Simulation summary

* amorphous Ga-Zn oxide (Ga:Zn = 1:5), Zn atom (bonded to 4 O; 3.93 Å from the defect) (the lower in coupling of 2 such) at an O vacancy holding one H (charge +1; as H on metal; the missing O was bonded to 1 Ga and 3 Zn; nearest metals Zn at 1.7 Å, Zn at 2.1 Å, Zn at 2.2 Å, Ga at 3.0 Å and Zn at 3.4 Å): r²SCAN (remark: such values missed their lab check; a learned potential made the glass) ⁶⁷Zn quadrupolar coupling constant C_Q -15.9 MHz, ηQ 0.51
* amorphous InGaZnO_x (In/Ga/Zn molar ratio 2/1/3), Zn atom (bonded to 4 O at 1.86 to 2.09 Å), sample 3, generated by quenching, no defect introduced: r²SCAN (remark: such values missed their lab check; a learned potential made the glass) ⁶⁷Zn quadrupolar coupling constant C_Q -27.7 MHz, ηQ 0.49
* amorphous In-Zn oxide (In:Zn = 2:1), Zn atom (neighbours O at 1.97, 1.99, 2.05, 2.09 and 2.43 Å; nearest metal In at 2.91 Å; 3.1 Å from the defect) at an O vacancy (charge +2; the missing O was bonded to 2 In and 1 Zn; nearest metals Zn at 1.5 Å, In at 2.1 Å, Zn at 2.7 Å, In at 2.9 Å and Zn at 3.1 Å): LAK on r2SCAN geometries (remark: such values missed their lab check; a learned potential made the glass; the sign means little, as η is near 1) ⁶⁷Zn quadrupolar coupling constant C_Q -15.5 MHz, ηQ 0.94
* a-GaZnO (Ga:Zn = 1:2), Zn atom (bonded to 4 O; 3.97 Å from the defect) at an O vacancy holding one H (charge +1; as H on metal; the missing O was bonded to 2 Ga and 1 Zn; nearest metals Zn at 1.9 Å, Ga at 2.0 Å, Ga at 2.4 Å, Zn at 3.2 Å and Ga at 3.3 Å): LAK on r2SCAN geometries (remark: such values missed their lab check; a learned potential made the glass) ⁶⁷Zn quadrupolar coupling constant C_Q 18.9 MHz
* amorphous InGaZnO_x (In/Ga/Zn molar ratio 2/1/2), Zn atom (bonded to 4 O at 1.91 to 2.00 Å) (the lower in coupling of 2 such), sample 5, generated by quenching, no defect introduced: r²SCAN (remark: such values missed their lab check; a learned potential made the glass) ⁶⁷Zn quadrupolar coupling constant C_Q -18.3 MHz, ηQ 0.33
* a-InZnO (In:Zn = 1:5), Zn atom (bonded to 4 O at 1.90 to 2.02 Å), sample 6, generated by quenching, no defect introduced: r²SCAN (remark: such values missed their lab check; a learned potential made the glass) ⁶⁷Zn quadrupolar coupling constant C_Q 19.7 MHz, ηQ 0.59
* a-InGaZnO4 at a low density of 4.75 g/cm³, Zn atom (bonded to 4 O; 3.59 Å from the defect) at two interstitial H from a split H2 (charge 0; as one H on metal and a hydroxyl; the metals nearest to either H are Zn at 1.9 Å, In at 1.9 Å, Ga at 2.4 Å, In at 2.5 Å and Zn at 3.2 Å): r²SCAN (remark: such values missed their lab check; a learned potential made the glass) ⁶⁷Zn quadrupolar coupling constant C_Q -17.2 MHz, ηQ 0.27
* amorphous InGaZnO_x (In/Ga/Zn molar ratio 1/1/4), Zn atom (bonded to 4 O; 3.71 Å from the defect) at an O vacancy with one H 3.6 Å away (charge -1; as H on metal; the missing O was bonded to 2 In and 2 Zn; the metals nearest to the vacant site are In at 1.8 Å, In at 2.1 Å, Zn at 2.3 Å, Zn at 2.4 Å and In at 3.5 Å): r²SCAN (remark: such values missed their lab check; a learned potential made the glass; it may ionize in a larger cell; metals trap two of the electrons, and in HSE06 such forms are almost never as stable as charge +1) ⁶⁷Zn quadrupolar coupling constant C_Q 27.6 MHz, ηQ 0.51
* amorphous InGaZnO_x (In/Ga/Zn molar ratio 2/1/1), Zn atom (bonded to 5 O; 3.92 Å from the defect) at an O vacancy holding one H (charge -1; as H on metal; the missing O was bonded to 1 Ga and 2 Zn; nearest metals Zn at 1.6 Å, Ga at 1.6 Å, Zn at 2.6 Å, Zn at 2.7 Å and Zn at 3.4 Å): r²SCAN (remark: such values missed their lab check; a learned potential made the glass; it may ionize in a larger cell; metals trap two of the electrons, and in HSE06 such forms are almost never as stable as charge +1) ⁶⁷Zn quadrupolar coupling constant C_Q -24.7 MHz, ηQ 0.57
* a-GaZnO (Ga:Zn = 1:1), Zn atom (bonded to 5 O; 3.99 Å from the defect) at an O vacancy with one H 4.0 Å away (charge -1; as H on metal; the missing O was bonded to 2 Ga and 2 Zn; the metals nearest to the vacant site are Ga at 1.3 Å, Zn at 1.8 Å, Zn at 2.1 Å, Zn at 3.2 Å and Zn at 3.4 Å): HSE06 on r2SCAN geometries (remark: such values missed their lab check; a learned potential made the glass; metals trap two of the electrons) ⁶⁷Zn quadrupolar coupling constant C_Q 15.6 MHz
* amorphous InGaZnO_x (In/Ga/Zn molar ratio 1/3/6), Zn atom (bonded to 4 O; 3.49 Å from the defect) at interstitial H (charge -1; as H on metal; nearest metals Zn at 1.6 Å, Zn at 1.8 Å, Ga at 2.5 Å, Zn at 3.1 Å and In at 3.2 Å): HSE06 on r2SCAN geometries (remark: such values missed their lab check; a learned potential made the glass; usually not the lowest form at this charge) ⁶⁷Zn quadrupolar coupling constant C_Q -14.8 MHz
* a-InZnO (In:Zn = 1:2), Zn atom (bonded to 4 O; 1.72 Å from the defect) at an O vacancy (charge +2; the missing O was bonded to 2 In and 2 Zn; nearest metals Zn at 1.7 Å, In at 2.2 Å, In at 2.3 Å, Zn at 2.9 Å and Zn at 3.2 Å): r²SCAN (remark: such values missed their lab check; a learned potential made the glass) ⁶⁷Zn quadrupolar coupling constant C_Q -13.5 MHz, ηQ 0.78
* a-GaZnO (Ga:Zn = 2:1), Zn atom (bonded to 4 O at 1.89 to 1.99 Å), sample 6, generated by quenching, no defect introduced: r²SCAN (remark: such values missed their lab check; a learned potential made the glass) ⁶⁷Zn quadrupolar coupling constant C_Q 17.3 MHz, ηQ 0.55
* amorphous In-Ga-Zn oxide (In:Ga:Zn = 5:1:6), Zn atom (bonded to 4 O; 3.77 Å from the defect) at an O vacancy (charge 0; the missing O was bonded to 2 In and 1 Ga; nearest metals In at 1.6 Å, Ga at 1.7 Å, In at 2.4 Å, Zn at 3.3 Å and In at 3.6 Å): HSE06 on r2SCAN geometries (remark: such values missed their lab check; a learned potential made the glass; it may ionize in a larger cell) ⁶⁷Zn quadrupolar coupling constant C_Q -23.2 MHz
* a-InZnO (In:Zn = 1:3), Zn atom (bonded to 4 O at 1.95 to 1.98 Å), sample 5, generated by quenching, no defect introduced: r²SCAN (remark: such values missed their lab check; a learned potential made the glass) ⁶⁷Zn quadrupolar coupling constant C_Q -10.5 MHz, ηQ 0.79
* amorphous InGaZnO_x (In/Ga/Zn molar ratio 3/2/1), Zn atom (bonded to 5 O; 3.89 Å from the defect) at an O vacancy (charge 0; the missing O was bonded to 1 In, 1 Ga and 1 Zn; nearest metals Zn at 2.1 Å, In at 2.3 Å, Ga at 2.5 Å, Ga at 2.6 Å and Zn at 3.2 Å): r²SCAN (remark: such values missed their lab check; a learned potential made the glass) ⁶⁷Zn quadrupolar coupling constant C_Q -18.6 MHz, ηQ 0.80
* amorphous InGaZnO_x (In/Ga/Zn molar ratio 3/1/2), Zn atom (bonded to 5 O; 3.65 Å from the defect) at an O vacancy (charge +2; the missing O was bonded to 4 In; nearest metals In at 2.3 Å, In at 2.4 Å, In at 2.5 Å, In at 2.6 Å and Ga at 3.5 Å): r²SCAN (remark: such values missed their lab check; a learned potential made the glass) ⁶⁷Zn quadrupolar coupling constant C_Q 18.5 MHz, ηQ 0.61
* amorphous In-Ga-Zn oxide (In:Ga:Zn = 1:1:2), Zn atom (bonded to 4 O at 1.91 to 2.06 Å) (the higher in coupling of 2 such), defect-free, quenched sample 7: HSE06 on r2SCAN geometries (remark: such values missed their lab check; a learned potential made the glass) ⁶⁷Zn quadrupolar coupling constant C_Q 31.3 MHz
* amorphous InGaZnO_x (In/Ga/Zn molar ratio 1/2/1), Zn atom (neighbours O at 1.88, 1.90, 1.94 and 2.20 Å; nearest metal Ga at 2.83 Å; 3.06 Å from the defect) at interstitial H (charge +1; as a hydroxyl; nearest metals Ga at 2.4 Å, Ga at 2.8 Å, Ga at 2.8 Å, Zn at 2.8 Å and Ga at 2.9 Å): LAK on r2SCAN geometries (remark: such values missed their lab check; a learned potential made the glass; includes a lasting rearrangement of the glass) ⁶⁷Zn quadrupolar coupling constant C_Q 37.8 MHz, ηQ 0.61
* amorphous InGaZnO_x (In/Ga/Zn molar ratio 4/2/3), Zn atom (bonded to 4 O; 3.62 Å from the defect) at an O vacancy holding one H (charge -1; as H on metal; the missing O was bonded to 2 In and 1 Ga; nearest metals In at 1.8 Å, In at 1.8 Å, Ga at 2.1 Å, In at 3.1 Å and Ga at 3.2 Å): HSE06 on r2SCAN geometries (remark: such values missed their lab check; a learned potential made the glass; it may ionize in a larger cell; metals trap two of the electrons, and in HSE06 such forms are almost never as stable as charge +1) ⁶⁷Zn quadrupolar coupling constant C_Q -18.7 MHz